- gas-phase oxidative addition Mo(CH2CHCH2)Cp(CO) + CH3OH → MoH(CH2CHCH2)(CH3O)Cp(CO): PW6B95-D3(BJ)//ωB97X-D3(BJ) (remark: the same calculation in ωB97M-V missed its lab check on activation energies; part of the path wasn't followed, so the barrier may be higher) ΔH‡ (298 K, singlet path, vs. separated reactants) 9.4 kJ/mol
- the gas-phase reaction Si(CH3)3(NHSi(CH3)3) + cyclo[OSiH2OSiH2OSiH2] → Si(CH3)3(NHSiH2OSiH2OSiH2OSi(CH3)3), second reactant: a molecular model of a siloxane ring of three Si; surface modeled: silica: PBE0-D3(BJ)//ωB97X-D3(BJ) (remark: not checked against measurements) ΔH‡ (298 K, singlet path, vs. separated reactants) 98.3 kJ/mol